Computed values

When a neutral hydrogen interstitial defect in Y$_3$Au$_2$ [P4/mbm] (supercell size: 30 atoms, chemical potential limit: Au-rich) is calculated with r²SCAN (remark: doubtful: it includes the strain energy of another functional's geometry), the energy of formation is -0.91 eV. We ran SCAN on a fcc Al(001) slab (10.1 Å slab) (remark: doubtful: the k-mesh, or the interpolation on it, may be too coarse) and found that its density of states N(E) averaged over approximately E$_F$ ± 0.2 eV is 0.425 states/eV per atom. When Y$_2$Sc$_5$N$_7$ [C2/m] is calculated with GGA-PBE, the calculated band gap is 0.00 eV. When nitrogen-site oxygen (site 3 of 3) in Hf$_3$Zr$_2$N$_5$ [C2/m] (20% O doping) is calculated with GGA-PBEsol, the density of states N(E) averaged over approximately E$_F$ ± 0.4 eV is 0.329 states/eV per atom.